First-principles data

Task: estimate the rev-vdW-DF2 result for Ba5SeS3Te [Cm, #8] (remark: doubtful: it includes the strain energy of another functional's geometry).
Answer: formation energy -2.11 eV/atom

Q: What does DFT-HSE06 give for tungsten trisulphide [P6/mmm, #191]?
A: The formation energy is 0.05 eV/atom.